Relaxed structures from a DFT study of the aqueous equilibrium [Zr(C2H3O2)2(OH)2(H2O)] ⇌ [Zr(C2H3O2)2(OH)3]⁻ + H⁺; ligand, in any protonation state: acetate

They can include metastable forms and fragments. Learned potentials proposed many of the starting structures.

A dissolved species (4 C, 11 H, 8 O and 1 Zr atoms, charge -1, singlet), relaxed in B3LYP-D4 in a continuum of water:
24
pbc="F F F"
Zr 0.49 -0.186 -1.604
O 1.235 -0.802 0.381
C 1.782 -0.259 1.409
C 2.214 -1.198 2.509
O 1.956 0.977 1.519
H 2.916 -1.941 2.1
H 2.688 -0.656 3.337
H 1.335 -1.749 2.88
O -1.424 -0.171 -0.531
C -2.196 0.665 0.066
C -3.493 0.11 0.603
O -1.909 1.875 0.211
H -3.269 -0.672 1.345
H -4.105 0.894 1.065
H -4.053 -0.369 -0.216
O 2.353 0.242 -2.251
O 0.402 -2.129 -2.138
O 0.624 1.887 -0.586
O -0.506 0.633 -3.16
H 1.166 1.724 0.238
H -1.439 0.887 -3.179
H 0.698 -2.891 -1.623
H 2.84 1.066 -2.116
H -0.304 2.064 -0.26

A dissolved species (4 C, 9 H, 7 O and 1 Zr atoms, charge -1, singlet), relaxed in B3LYP-D4 in a continuum of water:
21
pbc="F F F"
Zr 0.478 0.408 0.392
O 1.183 1.651 -1.409
C 0.383 1.082 -2.226
C 0.38 1.454 -3.676
O -0.384 0.182 -1.764
H 1.294 1.046 -4.139
H -0.498 1.043 -4.189
H 0.414 2.548 -3.784
O -1.069 -1.301 0.872
C -0.727 -1.332 2.093
C -1.334 -2.301 3.06
O 0.181 -0.518 2.474
H -1.551 -1.797 4.013
H -2.243 -2.756 2.648
H -0.595 -3.094 3.264
O -1.144 1.617 0.641
O 1.654 -1.155 -0.185
O 1.855 1.5 1.395
H 1.387 -1.921 -0.71
H -2.035 1.469 0.299
H 2.373 2.176 0.935

A dissolved species (4 C, 9 H, 7 O and 1 Zr atoms, charge -1, singlet), relaxed in B3LYP-D4 in a continuum of water:
21
pbc="F F F"
Zr 0.507 0.306 0.327
O 1.185 1.536 -1.49
C 0.35 0.982 -2.281
C 0.234 1.417 -3.708
O -0.398 0.075 -1.8
H -0.165 0.607 -4.333
H -0.471 2.265 -3.746
H 1.204 1.764 -4.089
O -1.057 -1.365 0.839
C -0.72 -1.377 2.063
C -1.407 -2.258 3.06
O 0.212 -0.583 2.426
H -1.89 -3.11 2.564
H -0.697 -2.602 3.824
H -2.184 -1.659 3.564
O -1.136 1.529 0.571
O 1.677 -1.269 -0.242
O 1.902 1.39 1.3
H 1.438 -2.056 -0.749
H -1.007 2.349 1.07
H 2.422 2.059 0.831

A dissolved species (4 C, 11 H, 8 O and 1 Zr atoms, charge -1, singlet), relaxed in B3LYP-D4 in a continuum of water:
24
pbc="F F F"
Zr -0.495 -1.59 -0.246
O -1.483 0.336 0.162
C -1.729 1.439 -0.45
C -2.552 2.453 0.308
O -1.318 1.687 -1.607
H -1.995 2.762 1.208
H -3.49 1.988 0.648
H -2.771 3.334 -0.308
O 1.179 -0.59 0.76
C 2.246 0.059 0.455
C 3.136 0.455 1.609
O 2.551 0.359 -0.721
H 2.565 1.089 2.305
H 4.027 0.993 1.263
H 3.436 -0.448 2.163
O -1.315 -2.347 1.433
O 0.808 -3.074 -0.68
O 0.338 -0.347 -2.019
O -1.925 -2.117 -1.567
H -1.97 -1.928 2.008
H 1.755 -3.087 -0.486
H -0.241 0.468 -2.037
H 1.229 -0.03 -1.701
H -1.984 -1.865 -2.499

A dissolved species (4 C, 9 H, 7 O and 1 Zr atoms, charge -1, singlet), relaxed in B3LYP-D4 in a continuum of water:
21
pbc="F F F"
Zr 0.514 0.371 0.375
O 1.26 1.557 -1.448
C 0.425 1.018 -2.25
C 0.417 1.384 -3.702
O -0.376 0.157 -1.771
H 1.331 0.981 -4.168
H -0.463 0.971 -4.211
H 0.446 2.478 -3.81
O -1.104 -1.262 0.893
C -0.76 -1.281 2.114
C -1.439 -2.164 3.116
O 0.191 -0.507 2.474
H -2.148 -2.845 2.631
H -0.684 -2.734 3.677
H -1.974 -1.527 3.839
O -1.053 1.653 0.62
O 1.616 -1.249 -0.189
O 1.946 1.414 1.352
H 1.311 -2.01 -0.701
H -1.952 1.541 0.283
H 2.495 2.054 0.877

A dissolved species (4 C, 11 H, 8 O and 1 Zr atoms, charge -1, singlet), relaxed in B3LYP-D4 in a continuum of water:
24
pbc="F F F"
Zr -0.03 -1.448 0.836
O -0.879 -0.276 -2.506
C -1.663 0.046 -1.583
C -2.924 0.822 -1.882
O -1.458 -0.252 -0.35
H -2.92 1.759 -1.304
H -3.014 1.045 -2.952
H -3.795 0.236 -1.549
O 0.899 0.515 1.142
C 1.849 1.228 0.651
C 2.122 2.541 1.344
O 2.522 0.877 -0.344
H 2.954 3.079 0.873
H 2.35 2.354 2.405
H 1.212 3.162 1.312
O 1.162 -1.266 -1.143
O -1.28 -1.318 2.413
O -0.714 -3.164 0.028
O 1.595 -2.235 1.745
H 2.374 -1.754 2.058
H 1.783 -0.5 -0.99
H -0.457 -3.563 -0.815
H -2.176 -0.955 2.418
H 0.488 -0.934 -1.805

A dissolved species (4 C, 9 H, 7 O and 1 Zr atoms, charge -1, singlet), relaxed in B3LYP-D4 in a continuum of water:
21
pbc="F F F"
Zr -0.161 -0.662 -0.014
O -0.805 -0.848 -2.212
C -0.51 0.361 -2.5
C -0.694 0.88 -3.893
O -0.036 1.087 -1.574
H -1.628 0.493 -4.323
H -0.682 1.977 -3.91
H 0.14 0.505 -4.511
O 0.692 0.97 1.399
C 0.676 0.194 2.404
C 1.082 0.665 3.766
O 0.269 -1.001 2.217
H 0.167 0.948 4.313
H 1.572 -0.145 4.323
H 1.735 1.545 3.698
O -0.752 -2.59 0.033
O -1.943 0.271 0.451
O 1.801 -0.953 -0.504
H -0.711 -3.103 0.854
H -2.706 -0.3 0.621
H 2.494 -0.294 -0.639

A dissolved species with 12 outer waters (4 C, 35 H, 20 O and 1 Zr atoms, charge -1, singlet), relaxed in B3LYP-D4 in a continuum of water:
60
pbc="F F F"
Zr -0.43 -1.104 0.538
O 0.74 -1.225 2.365
C 1.218 -0.475 3.293
C 1.896 -1.178 4.44
O 1.144 0.776 3.257
H 2.745 -1.761 4.051
H 2.25 -0.466 5.195
H 1.193 -1.892 4.897
O -2.145 -1.293 1.893
C -3.091 -0.539 2.317
C -4.32 -1.227 2.851
O -3.023 0.716 2.284
H -4.03 -2.009 3.569
H -5.007 -0.513 3.322
H -4.83 -1.726 2.011
O 1.24 -0.447 -0.433
O -0.333 -3.078 0.138
O -0.612 1.11 1.273
O -1.727 -0.559 -0.909
H 0.036 1.176 2.028
H -2.054 0.342 -1.149
H -0.897 -3.787 0.475
H 1.123 0.048 -1.276
H -1.523 1.156 1.682
O 2.694 3.329 -0.611
H 3.135 4.101 -0.227
H 2.828 2.584 0.038
O -0.061 2.904 -0.796
H -0.204 2.306 -0.027
H 0.871 3.208 -0.713
O 2.926 1.153 0.945
H 2.464 1.252 1.797
H 2.334 0.537 0.435
O -0.641 -1.204 -3.363
H -1.13 -1.083 -2.514
H -0.037 -0.431 -3.344
O -4.376 2.312 0.463
H -3.967 1.762 1.168
H -4.416 3.205 0.836
O -2.623 1.932 -1.64
H -1.814 2.453 -1.477
H -3.236 2.159 -0.901
O 0.722 -3.461 -2.424
H 0.292 -2.686 -2.856
H 0.349 -3.433 -1.511
O 3.037 -2.235 -1.356
H 2.395 -2.764 -1.878
H 2.435 -1.581 -0.915
O 3.409 1.997 -2.973
H 3.315 2.51 -2.14
H 3.905 1.178 -2.735
O -3.96 -2.136 -0.951
H -3.146 -1.573 -0.946
H -4.074 -2.391 -1.878
O 0.834 1.082 -2.763
H 0.418 1.755 -2.179
H 1.751 1.414 -2.928
O 4.73 -0.377 -2.418
H 4.12 -1.099 -2.117
H 5.157 -0.722 -3.216

A dissolved species with 12 outer waters (4 C, 35 H, 20 O and 1 Zr atoms, charge -1, singlet), relaxed in B3LYP-D4 in a continuum of water:
60
pbc="F F F"
Zr -0.679 -0.561 0.066
O 0.029 -1.382 2.012
C 0.595 -0.88 3.044
C 1.376 -1.823 3.922
O 0.54 0.347 3.323
H 2.32 -2.063 3.405
H 1.608 -1.37 4.894
H 0.826 -2.766 4.057
O -2.65 -1.157 0.734
C -3.647 -0.714 1.417
C -4.886 -1.573 1.415
O -3.61 0.365 2.048
H -4.63 -2.583 1.77
H -5.674 -1.143 2.045
H -5.249 -1.673 0.38
O 1.104 0.357 -0.143
O -0.239 -2.341 -0.748
O -1.166 1.206 1.503
O -1.558 0.362 -1.534
H -0.554 1.044 2.28
H -2.345 -0.081 -1.93
H 0.56 -2.852 -0.477
H 1.324 1.312 -0.051
H -2.098 1.02 1.823
O 1.856 3.049 -2.557
H 1.628 3.963 -2.785
H 1.892 3.037 -1.574
O 3.258 -1.104 0.764
H 3.898 -0.91 0.045
H 2.476 -0.547 0.531
O 2.124 -3.515 0.125
H 2.576 -2.673 0.394
H 1.968 -3.989 0.955
O 2.234 -0.588 -2.48
H 1.856 -0.303 -1.614
H 1.661 -0.106 -3.114
O -2.355 -3.459 -1.972
H -1.528 -3.114 -1.539
H -2.052 -3.924 -2.766
O 0.226 1.04 -3.612
H 0.724 1.8 -3.236
H -0.401 0.774 -2.9
O -3.687 -1.122 -2.53
H -3.806 -1.051 -3.488
H -3.246 -1.998 -2.389
O 4.789 -0.519 -1.548
H 5.151 0.38 -1.537
H 3.932 -0.446 -2.036
O 2.61 2.122 2.673
H 1.91 1.491 2.949
H 2.671 2.759 3.4
O -0.881 3.786 0.547
H -1.245 3.64 -0.359
H -1.047 2.921 0.985
O 1.74 3.04 0.222
H 0.83 3.397 0.376
H 2.098 2.816 1.115
O -1.943 3.022 -1.887
H -1.815 2.044 -1.754
H -1.396 3.236 -2.658

A dissolved species with 12 outer waters (4 C, 33 H, 19 O and 1 Zr atoms, charge -1, singlet), relaxed in B3LYP-D4 in a continuum of water:
57
pbc="F F F"
Zr 0.601 -0.839 -0.055
O 1.482 0.211 -1.9
C 0.701 -0.341 -2.743
C 0.763 0.006 -4.194
O -0.148 -1.166 -2.282
H 1.806 0.143 -4.51
H 0.265 -0.76 -4.802
H 0.24 0.967 -4.333
O -1.119 -2.407 0.354
C -0.893 -2.412 1.606
C -1.741 -3.197 2.552
O 0.058 -1.673 2.024
H -1.163 -3.496 3.436
H -2.56 -2.538 2.884
H -2.18 -4.069 2.051
O -0.931 0.533 -0.103
O 1.734 -2.474 -0.538
O 1.944 0.197 0.998
H 1.412 -3.186 -1.109
H -1.604 0.512 -0.811
H 2.826 0.47 0.647
O -3.814 -1.456 0.004
H -2.986 -1.973 0.058
H -3.675 -0.756 0.678
O -0.999 -3.878 -2.1
H -1.142 -3.655 -1.162
H -0.67 -3.032 -2.457
O 0.99 1.923 2.907
H 0.301 1.38 3.353
H 1.398 1.296 2.258
O -2.83 0.5 1.858
H -3.087 1.449 1.881
H -2.088 0.486 1.2
O 1.509 4.279 -0.593
H 0.793 3.828 -0.075
H 2.031 4.754 0.071
O -0.463 3.022 0.851
H -0.638 2.148 0.408
H 0.044 2.748 1.657
O -3.065 3.296 1.746
H -2.119 3.307 1.456
H -3.067 3.727 2.614
O 4.401 0.832 -0.123
H 4.046 1.461 -0.793
H 4.419 -0.043 -0.577
O -0.972 0.171 3.924
H -0.5 -0.57 3.498
H -1.711 0.335 3.291
O 4.23 -1.694 -1.293
H 4.859 -2.333 -0.925
H 3.335 -2.021 -1.012
O 3.079 2.452 -1.989
H 2.542 3.108 -1.486
H 2.479 1.681 -2.094
O -2.823 -0.069 -2.226
H -3.266 -0.589 -1.517
H -2.038 -0.597 -2.462

A dissolved species with 12 outer waters (4 C, 33 H, 19 O and 1 Zr atoms, charge -1, singlet), relaxed in B3LYP-D4 in a continuum of water:
57
pbc="F F F"
Zr -1.121 0.155 0.395
O -0.42 1.266 -1.503
C -1.191 0.617 -2.274
C -1.163 0.805 -3.756
O -1.97 -0.238 -1.732
H -0.482 0.045 -4.175
H -2.16 0.643 -4.186
H -0.779 1.799 -4.016
O -2.613 -1.556 0.907
C -2.282 -1.541 2.134
C -2.837 -2.523 3.115
O -1.421 -0.671 2.496
H -2.076 -3.305 3.275
H -3.021 -2.034 4.082
H -3.752 -2.991 2.732
O -2.726 1.424 0.528
O 0.159 -1.373 -0.135
O 0.23 1.309 1.346
H 0.004 -2.036 -0.847
H -3.59 1.303 0.11
H 0.962 1.731 0.847
O 2.439 -0.356 -1.099
H 3.182 -0.826 -0.69
H 1.617 -0.735 -0.67
O 0.983 1.063 3.904
H 1.819 1.546 3.983
H 0.708 1.175 2.951
O -0.041 -3.163 -2.258
H -0.928 -3.002 -2.65
H 0.587 -2.639 -2.806
O 0.963 -2.959 1.894
H 0.678 -2.36 1.15
H 1.781 -3.372 1.581
O 1.39 -1.649 4.291
H 1.223 -2.083 3.42
H 1.237 -0.686 4.137
O 0.577 4.358 -0.8
H -0.292 4.162 -0.375
H 1.156 3.594 -0.597
O 1.815 -1.513 -3.547
H 2.129 -1.067 -2.724
H 2.59 -1.983 -3.889
O -2.631 -2.509 -3.103
H -2.5 -1.636 -2.664
H -2.717 -2.304 -4.046
O 4.022 -2.014 4.927
H 3.074 -1.869 4.672
H 4.532 -1.613 4.209
O -1.94 4.003 0.294
H -1.981 4.375 1.188
H -2.242 3.059 0.396
O 0.213 4.422 -3.517
H 0.344 4.407 -2.536
H 0.454 5.322 -3.782
O 2.36 2.248 -0.239
H 3.177 2.444 0.244
H 2.468 1.33 -0.593
